## hexagonal Y3PtAu2In3 (10-10) (P-62m, hexagonal), film thickness 13.3 Å
r2SCAN+SOC results
work function Φ: 3.53 eV

## tetragonal CoCu8 (I4/mmm, tetragonal)
r²SCAN results
electronic density of states near the Fermi level (within about 0.2 eV): 0.325 states/eV per atom
degree of spin polarisation around EF: -9.83 %
highest spin magnetic moment among all atomic sites: 1.848 μB

## 2H-niobium(IV) telluride, free-standing 2D crystal, 3 layers thick
rVV10 results
electronic density of states near the Fermi level (within about 0.2 eV): 1.043 states/eV per atom

## Mg2RhSn (P63/mmc), Ni substituting for Rh, 1 in 8
HSE06 results
electronic density of states near the Fermi level (within about 0.4 eV): 0.274 states/eV per atom